Simulation summary

perovskite cell of 8 BaTiO₃ units with co-substitution of 4 Ba by La and 4 Ti by Al, monoclinic Cc, single special quasirandom structure at zero stress, pseudocubic axes a ≤ b ≤ c; DFT (PBEsol) (remark: not checked against measurements; includes local shifts around the defects); mean polar displacement of Ti along a: 0.001 Å; mean polar displacement of Ti along b: 0.001 Å; mean polar displacement of Ti along c: 0.005 Å; ionic polarization from formal charges: 0.8 μC/cm²
amorphous Ga2O3, Ga atom (bonded to 5 O; 3.52 Å from the defect) at interstitial H (charge -1; as H on metal; nearest metals Ga at 1.6 Å, Ga at 2.5 Å, Ga at 3.0 Å, Ga at 3.2 Å and Ga at 3.3 Å); LAK on r2SCAN geometries (remark: such values missed their lab check; a learned potential made the glass; usually not the lowest form at this charge; includes a lasting rearrangement of the glass; the sign means little, as η is near 1); quadrupole coupling C_Q of ⁷¹Ga: 24.1 MHz
the gas-phase ligand exchange SnH3(CH3) + AlH3 → SnH4 + AlH2(CH3); transition-state theory with Eckart tunneling on PBE0-D3(BJ)//ωB97X-D3(BJ) (remark: not checked against measurements); log10 of the rate constant in cm³ molecule⁻¹ s⁻¹ (100 °C, high-pressure limit): -17.9; log10 of the rate constant in cm³ molecule⁻¹ s⁻¹ (200 °C, high-pressure limit): -16.8; log10 of the rate constant in cm³ molecule⁻¹ s⁻¹ (300 °C, high-pressure limit): -16.1; log10 of the rate constant in cm³ molecule⁻¹ s⁻¹ (400 °C, high-pressure limit): -15.6
rhombohedral diantimony tritelluride (R3̄m), substitutional Be impurity at the Sb site; DD-RSH-CAM (remark: this method missed its lab check); highest stable charge: 0.00 e; lowest stable charge: -1 e
Pd_2/TiO₂(110) (rutile, clean surface), most favorable adsorption geometry found, cluster unreacted with the surface; r2SCAN+rVV10 (remark: this method missed its lab check; this method wrongly makes the bulk metal magnetic; depends on the slab's thickness); energy per atom relative to the bulk metal: 2.07 eV
AlH3(N(CH3)3) adsorbed on Al/Rh-terminated RhAl(110) precovered with 11.9 F per nm², surface cell area 1.01 nm²; rev-vdW-DF2 (remark: the surface itself rearranges; the layer rearranges into a lower form than its reference; an adsorbed state may be short-lived; it may split as it lands; the layer has a lower arrangement that the search missed; may include a further rebuilding of the surface); longest Al-H bond length within the adsorbate: 1.88 Å
Al₂O₃/In₀.₅Ga₀.₅As(001) with the substrate ending in a cation plane, O atom (bonded to 4 Al at 1.77 to 2.15 Å; 4.8 Å from the defect's centre; 5.0 Å into the amorphous Al2O3 from the interface) at an O vacancy (charge +2; 0.8 Å into the amorphous Al2O3 from the interface) in a stack; HSE06 ΔSCF (remark: atoms' shifts narrowly missed their lab check; one small model of the interface; the alloy is an ordered stand-in; atoms move off their sites); core-level O 1s binding-energy shift (relative to the mean line inside the amorphous Al2O3 without the defect): 1.16 eV
Ge₄Se₃S (P1̄), substitutional Sn impurity at the S site, ordered phase of the alloy; G₀W₀@r2SCAN + r2SCAN+rVV10 relaxation energies (remark: a charge may not be stable; not converged with the cell's size; not checked against measurements); transition level above valence band (+4/+2): 0.15 eV
ZnInGaO₄ (IGZO) (R3m), substitutional Fe impurity at the Zn site, ordered cell, 1 × 10²⁰ defects per cm³, each with charge +1 and 5 unpaired electrons, no phonon scattering by free carriers; PBEsol (partly with r2SCAN force constants) + T-matrix and Boltzmann transport (remark: the same calculation in r2SCAN missed its lab check on dopants that give free carriers; leaves out scattering by the defect's spin or reorientation; the real, disordered material conducts heat much less well); mean phonon-defect scattering rate from the mass change alone (1.5 THz): 0.013 ns⁻¹
antipolar orthorhombic (Pbca) HfO2 with Y on 12.5% of the cation sites and compensating vacancies on 3.12% of the O sites, clamped to the polar phase's (111) plane at 0% biaxial strain, in its own lowest orientation, one quasi-random Hf28Y4O62 cell; DFT (PBEsol) (remark: not checked against measurements); energy relative to the polar Pca21 film: -4.0 meV per formula unit
OsAl (Pm-3m), P trapped at a vacancy of Os, P next to 7 Os and 4 Al, one Al atom moved from its own site to a site of Os; r2SCAN+rVV10 on rescaled r2SCAN geometries (remark: not checked against measurements); binding energy of interstitial P to the vacancy (positive if they attract, without zero-point energy): 5.02 eV; binding energy of interstitial P to the vacancy (positive if they attract, with zero-point energy from r2SCAN): 5.06 eV
amorphous In-Zn oxide (In:Zn = 1:1), O atom (bonded to 3 In; 1.71 Å from the defect) at interstitial H (charge +1; as a hydroxyl; nearest metals Zn at 2.5 Å, Zn at 2.5 Å, In at 2.7 Å, In at 3.0 Å and In at 3.0 Å); DFT (r2SCAN) (remark: such values missed their lab check; a learned potential made the glass); quadrupole coupling C_Q of ¹⁷O: 3.72 MHz; field-gradient asymmetry η: 0.57
HfN (hafnium(III) nitride) (Fm3̄m), freestanding 2.99-nm-thick (111)-oriented thin film, 23 atomic layers, Hf-terminated on both sides, T = 300 K, transport along [12̄1]; PBEsol + non-self-consistent spin-orbit coupling on rescaled r2SCAN geometries (remark: not checked against measurements; a slightly lower magnetic state may exist); ballistic conductance per width: 26.6 G₀/nm; ballistic conductance per cross-sectional area: 0.692 ×10¹⁵ S/m²; ratio to the bulk's ballistic conductance per area: 0.600; ratio to the bulk's conductivity (at the same constant relaxation time): 0.323
gas-phase ion-pair formation e⁻ + S(NHMe)(NEtMe) → S(NEtMe)⁻ + NHMe⁺ (rearranged) + e⁻; ωB97M-V//ωB97X-D3(BJ) (remark: not checked against measurements); thermochemical threshold energy at 0 K: 7.00 eV
unsupported (101) nanosheet comprising 6 cationic layers of orthorhombic Pca21-ZrO₂, spontaneous polarization along c, positive termination takes up 1 OH⁻ and negative termination 1 H⁺, both per 37 Å²; one-shot HSE06 on r2SCAN+rVV10 orbitals and geometries (remark: not checked against measurements; the bare film is only metastable); energy change from the bare film (per pair of charges put on the faces, taking up H2O, negative if favorable): -2.477 eV
O on the N site of a two-Si-coordinated N dangling bond near the interface of Si₃N₄ on the polar surfaces of GaN, depth 2.5 Å in a-Si₃N₄ from interface 2 with the N face (0001̄) of GaN; hybrid DFT (HSE06) (remark: one site in one model; one charge is only metastable; the glass itself may hold the carrier; its depth differs with its charge; this method missed its lab check); transition level above valence band of GaN (0/-1): 3.83 eV; transition level above valence band of GaN (0/-2): 3.70 eV
wurtzite ZnO (P63mc), Al on Zn's site next to Cu on Zn's site, charge +1, spin 1/2, about Cs symmetry, nucleus: Cu with 4 O at 1.92 to 2.18 Å, part of the defect and with the most spin; hybrid DFT (HSE06) (remark: transition-metal guests' couplings missed their lab check; much of the isotropic part may be the PAW potential's error; the orbital term is left out, and may be large); isotropic ⁶³Cu hyperfine coupling a: -244 MHz
LaCl₃(s) (P63/m), etch reaction LaCl3(s) + 2 SMe2(g) → LaCl3(SMe2)2(g); ωB97M-V//r2SCAN+rVV10 (remark: only r2SCAN+rVV10 has a lab check's verdict); overall reaction energy per atom removed: 1.77 eV
aqueous conversion of [TiO(C2H4O2)(OH)2]²⁻ (distorted square pyramidal, singlet, ligand bound by 2 alcohol O) to [TiO(C2H5O2)(OH)3]²⁻ (square pyramidal, singlet, ligand bound by 1 alcohol O, protonated at alcohol O), balanced by liquid water; ligand, in any protonation state: ethylene glycol; LC-ωPBE-D3(BJ)/SMD//B3LYP-D4 with no outer waters (remark: not checked against measurements); standard Gibbs energy change at 25 °C: 12.5 kJ/mol
InAs (indium monoarsenide) (F4̄3m), under [210] uniaxial tensile stress; DFT (r2SCAN); volume change (at 26.2% tensile strain): 3.1 %; volume change (at 27.5% tensile strain): 0.0 %
amorphous ternary oxide containing gallium and zinc in a mole ratio of 1 to 5, O atom (bonded to 1 Ga and 3 Zn; 2.81 Å from the defect) at an O vacancy with one H 2.4 Å away (charge -1; as H on metal; the missing O was bonded to 4 Zn; the metals nearest to the vacant site are Zn at 1.6 Å, Zn at 1.6 Å, Zn at 1.8 Å, Zn at 2.3 Å and Zn at 3.2 Å); HSE06 on r2SCAN geometries (remark: such values missed their lab check; a learned potential made the glass; the structure isn't a minimum in HSE06; it may ionize in a larger cell; metals trap two of the electrons, and in HSE06 such forms are almost never as stable as charge +1; the sign means little, as η is near 1); quadrupole coupling C_Q of ¹⁷O: -3.28 MHz
BAs (boron monoarsenide) (F4̄3m), [111] tensile test at a constant confining pressure of 4 GPa, other stresses relaxed, stress and strain measured from the hydrostatically compressed state; DFT (r2SCAN); transverse strain (perpendicular to the load and to [1-10], at 1% tensile strain): -0.1 %; transverse strain (perpendicular to the load and to [1-10], at 2.5% tensile strain): -0.3 %; transverse strain (perpendicular to the load and to [1-10], at 5% tensile strain): -0.4 %; transverse strain (perpendicular to the load and to [1-10], at 7.5% tensile strain): -0.6 %; transverse strain (perpendicular to the load and to [1-10], at 10% tensile strain): -0.7 %; transverse strain (perpendicular to the load and to [1-10], at 12.5% tensile strain): -0.8 %
the aqueous equilibrium [Pb(C6H5O2)(H2O)2]⁺ ⇌ [Pb(C6H4O2)(H2O)2] + H⁺, ligand, in any protonation state: catecholate; ωB97M-V/SMD//B3LYP-D4 with 12 explicit outer waters plus a DLPNO-CCSD(T) correction found without them (remark: the same calculation in ωB97M-V/SMD missed its lab check; the method's mean absolute error on like measurements is 1.9 log units); pKa at 25 °C: 3.1
slab model of the monoclinic ZrO₂ (1̄11) surface (P21/c, free-standing, 6 cation layers), bare, doped with 1 Al for Zr and 1 F for O per 44 Å² cell, dopants in the middle layers; PBEsol on r2SCAN+rVV10 geometries (remark: not checked against measurements); solution energy (taking up corundum and HF and giving off monoclinic ZrO2 and H2O): 0.508 eV per Al; magnitude of the change on doping in the vacuum-level step: 0.03 eV